At the DD-PBE0 on HSE06 geometries level, the complex formed by Sc on the Hf site and C on the O site (ScHf–CO) in baddeleyite-type HfO2 (charge +1, spin 1, on the O site with 3 Hf at a mean 2.08 Å, about C1 symmetry, nucleus: O with 1 C at 1.32 Å, 1 Sc at 2.19 Å and 2 Hf at 2.32 to 2.76 Å, 1.32 Å from the atom with the most spin) (remark: the ground state is unsure) shows a ¹⁷O A_iso of -13.1 MHz, a ¹⁷O anisotropic hfi parameter (A∥ − a)/2 of 11.3 MHz, an oxygen-17 quadrupole coupling constant (QCC) of -6.17 MHz and an integrated spin magnetization in the atom's Voronoi volume of 0.269 electrons.